formula	symmetry	case	method	density of states within about 0.2 eV of the Fermi level [states/eV per atom]	spin polarisation near the Fermi level [%]	largest spin moment on one atom [μB]
Ge1 Mn2 Ru1	Ama2, No. 40	(100) facet, 4.1 Å thick layer	PBE	1.002	-8.09	2.788